α-GaN, Li-Sc pair (Li(Ga)–Sc(Ga)), net spin 1 μB at charge -1 and 0 μB at charge -2 | HISS (remark: such barriers missed their lab check, and real ones can be far lower) | classical electron capture barrier at charge -1 from the configuration coordinate diagram 0.74 eV | ΔE_b for e⁻ capture (Marcus), initial charge state -1 0.80 eV | Marcus hole-capture barrier, q = -2 0.14 eV
cubic GaSb (#216), Cu_i at the Sb-terminated core of the 90° Shockley partial, Burgers vector 1/6⟨112⟩, line along ⟨110⟩, glide plane (111), core structure: glide set, with the double-period reconstruction, one defect per 17.3 Å of line | DFT (r2SCAN) (remark: not checked against measurements; includes the potential of a charged line, which depends on the cell) | Fermi level above the bulk VBM at which the defect at the core changes between charge states -1 and -3 0.12 eV